Calculated properties

At the r2SCAN+rVV10 level, RbNa2Te2 (P2_1/m) shows a Rb 4p electron count per atom (filled states) of 6.0, an occupied Rb 4p band center relative to the Fermi level of -12.60 eV, a Te 5s electron count per atom (filled states) of 1.8, an occupied Te 5s band center relative to the Fermi level of -10.95 eV, a Te 5p electron count per atom (filled states) of 5.0 and an occupied Te 5p band center relative to the Fermi level of -2.44 eV.

According to r2SCAN+rVV10, C20H14F4O4 (P-1) has a C 2p electron count per atom (filled states) of 2.6, a C 2p-band center vs. VBM (occupied states) of -5.00 eV, a H 1s electron count per atom (filled states) of 0.7, a H 1s-band center vs. VBM (occupied states) of -5.72 eV, an O 2p electron count per atom (filled states) of 4.4 and an O 2p-band center vs. VBM (occupied states) of -4.10 eV.

At the r²SCAN level, Cr5Rh6Sb (C2/m) shows a Sb 5p electron count per atom (filled states) of 3.3 and an occupied Sb 5p band center relative to the Fermi level of -4.93 eV.

According to r²SCAN, RuAsTe (P2_1) has a Te 5s electron count per atom (filled states) of 1.7, a Te 5s-band center vs. VBM (occupied states) of -11.82 eV, a Te 5p electron count per atom (filled states) of 3.9 and a Te 5p-band center vs. VBM (occupied states) of -3.74 eV.

At the r2SCAN+rVV10 level, Al2(SeO3)3·6H2O (P-62c) shows an Al 3p electron count per atom (filled states) of 0.7, an Al 3p-band center vs. VBM (occupied states) of -4.82 eV, a H 1s electron count per atom (filled states) of 0.4, a H 1s-band center vs. VBM (occupied states) of -7.06 eV, a Se 4p electron count per atom (filled states) of 2.1 and a Se 4p-band center vs. VBM (occupied states) of -4.41 eV.

At the r²SCAN level, YNi2Al3 (Cmcm) shows an Y 4d electron count per atom (filled states) of 2.2, an occupied Y 4d band center relative to the Fermi level of -2.15 eV, a Ni 3d electron count per atom (filled states) of 8.9, an occupied Ni 3d band center relative to the Fermi level of -2.35 eV, an Al 3p electron count per atom (filled states) of 2.4 and an occupied Al 3p band center relative to the Fermi level of -3.44 eV.

At the r²SCAN level, Cr2HfS4 (C2/m) shows a Cr 3d electron count per atom (filled states) of 4.7, an occupied Cr 3d band center relative to the Fermi level of -2.92 eV, a Hf 5d electron count per atom (filled states) of 2.9, a S 3p electron count per atom (filled states) of 4.7 and an occupied S 3p band center relative to the Fermi level of -4.61 eV.

According to r²SCAN, ScPt5B (P4/mmm) has a Sc 3d electron count per atom (filled states) of 1.9, an occupied Sc 3d band center relative to the Fermi level of -3.06 eV, a Pt 5d electron count per atom (filled states) of 8.9, an occupied Pt 5d band center relative to the Fermi level of -3.45 eV, a B 2p electron count per atom (filled states) of 2.6 and an occupied B 2p band center relative to the Fermi level of -4.70 eV.